Simulation summary

BaLaFeO4 [I4mm] by r²SCAN → formation energy from the elements -2.8 eV/atom
Li2RaPbSe4 [I-42m, tetragonal] by MS0 → formation energy from the elements -1.1 eV/atom
Al2NbW5 [Cmmm, orthorhombic] by HSE06 → formation energy from the elements 0.1 eV/atom
Ti6Y2N [P-3m1, trigonal] by r²SCAN+SOC → formation energy from the elements -0.3 eV/atom
Ba3Sr3SnPb2Ge3 [C2, monoclinic] by r²SCAN → formation energy from the elements -0.7 eV/atom
CaTiPt6 [P4/mmm] by rMS-RPBEl (remark: doubtful: it includes the strain energy of another functional's geometry) → formation energy from the elements -0.7 eV/atom
Na2GeMoN4 [I-4] by HSE06 → formation energy from the elements -0.3 eV/atom
SnTiF6 [Fm-3m, cubic] by LDA → formation energy from the elements -3.2 eV/atom
Sr2PdO3 [Immm] by LAK (remark: doubtful: it includes the strain energy of another functional's geometry) → formation energy from the elements -2.4 eV/atom
Pt2Cu7 [P-31m, trigonal] by mBEEF (remark: doubtful: it includes the strain energy of another functional's geometry) → formation energy from the elements -0.1 eV/atom
V5MoSi2 [P-4m2, tetragonal] by mBEEF → formation energy from the elements -0.5 eV/atom
UPdBi2 [P4/nmm, tetragonal] by mBEEF (remark: doubtful: it includes the strain energy of another functional's geometry) → formation energy from the elements -0.2 eV/atom
Ba2AgB2Se6 [C2/m, monoclinic] by PBEsol → formation energy from the elements -0.8 eV/atom
MgPd5Cd2 [I4/mmm, tetragonal] by PET-MAD-S 1.6 (machine-learned potential) → formation energy from the elements -0.5 eV/atom
Mn7NiN2 [P4/mmm, tetragonal] by PBEsol (remark: doubtful) → formation energy from the elements -0.2 eV/atom
Sc5AsTe4 [Immm, orthorhombic] by PBEsol → formation energy from the elements -1.2 eV/atom
Fe3N2 [I4/mmm, tetragonal] by r²SCAN (remark: doubtful: it includes the strain energy of another functional's geometry) → formation energy from the elements 0.2 eV/atom
VZrInAl [P4mm, tetragonal] by PBEsol → formation energy from the elements -0.2 eV/atom
Fe2MnPt [Fm-3m] by HSE06 → formation energy from the elements -0.1 eV/atom
dihafnium sulfide [P63/mmc, hexagonal] by r²SCAN → formation energy from the elements -1.2 eV/atom
MnCuSn [Pnma, orthorhombic] by PET-OMat-S (machine-learned potential) → formation energy from the elements 0.1 eV/atom
SrAg4 [I4/mmm, tetragonal] by AM05 → formation energy from the elements -0.1 eV/atom
Cs2NaNF6 [Fm-3m] by LDA → formation energy from the elements -1.8 eV/atom
SnHfReS6 [P3m1, trigonal] by rev-vdW-DF2 → formation energy from the elements -0.8 eV/atom